Computed values

* Ca3LaIr (No. 123): r²SCAN median-to-maximum ratio of the plasma frequencies along the three principal axes 0.90, total solar absorptance of a smooth, flat surface 43 %, light transmittance τv of a layer of thickness 10 nm under daylight illumination 37 %, −ε′/ε″ (633 nm) 0.23, 633 nm reflectivity 58 %, reflectance contrast between polarisations at 633 nm 1 points
* Ta5GaSn2 (I4/mcm): r²SCAN median-to-maximum ratio of the plasma frequencies along the three principal axes 0.64, total solar absorptance of a smooth, flat surface 45 %, light transmittance τv of a layer of thickness 10 nm under daylight illumination 23 %, −ε′/ε″ (532 nm) 0.00, 532 nm reflectivity 49 %, reflectance contrast between polarisations at 532 nm 1 points
* Mg2PdAg (No. 225): r²SCAN median-to-maximum ratio of the plasma frequencies along the three principal axes 1, total solar absorptance of a smooth, flat surface 17 %, light transmittance τv of a layer of thickness 10 nm under daylight illumination 54 %, −ε′/ε″ (633 nm) 4.31, 633 nm reflectivity 89 %, reflectance contrast between polarisations at 633 nm 0 points
* Ni2V8O15 (No. 15): r²SCAN median-to-maximum ratio of the plasma frequencies along the three principal axes 0.85, total solar absorptance of a smooth, flat surface 72 %, light transmittance τv of a layer of thickness 10 nm under daylight illumination 72 %, −ε′/ε″ (633 nm) 0.00, 633 nm reflectivity 18 %, reflectance contrast between polarisations at 633 nm 4 points